r2SCAN run on Co3GeSe5 in P2/m finished: volume per atom = 16.7 Å3/atom
PBEsol+DMFT at 600 K run on orthorhombic MnO3Sm (remark: 4f levels left out; 4f moments left out) finished: relative DMFT spectral weight of the magnetic ions at the poorer gap edge (taken as 0 for no gap or a gap set by a wide band) = 63 %, site-averaged persistent magnetic moment μ_Mn in DMFT = 3.87 μ_B
r2SCAN run on Ba2AuIn3 in Cm finished: volume per atom = 31.1 Å3/atom
r2SCAN run on beta-HNiZr in Cmcm finished: B0 = 150 GPa
r²SCAN+rVV10 run on orthorhombic BrO2RaSb(041) surface in Cmcm finished: surface energy γ = 0.59 J/m^2
r²SCAN+rVV10 run on rhombohedral Pb2SeTe(10-14) surface in R-3m finished: ionization potential = 4.69 eV
r2SCAN run on tetragonal SiTaTi in I4/mmm finished: magnetization M = 0.00 μB per atom
r2SCAN run on SnO2 in I-42d finished: elastic shear modulus = 6 GPa, Young's modulus of elasticity = 16 GPa; vs experiment: SnO2 (P42/mnm): Young's modulus = 263 GPa (298 K); SnO2 (rutile, P42/mnm): shear modulus = 101.67 GPa (298 K, Hill average from single-crystal constants, ultrasonic pulse)